Pca2₁ Hf$_{0.5}$Zr$_{0.5}$O$_2$ with Y on 12.5% and Mo on 6.25% of the cation sites (σ = 0, single SQS configuration, Hf$_{13}$Zr$_{13}$Y$_4$Mo$_2$O$_{64}$) was studied in r2SCAN+rVV10, where its average transverse effective charge Z*$_T$ of Y equals 4.06 e, its average transverse effective charge Z*$_T$ of Hf equals 5.28 e, its average transverse effective charge Z*$_T$ of Zr equals 5.34 e, its average transverse effective charge Z*$_T$ of Mo equals 6.16 e and its average transverse effective charge Z*$_T$ of O equals -2.60 e.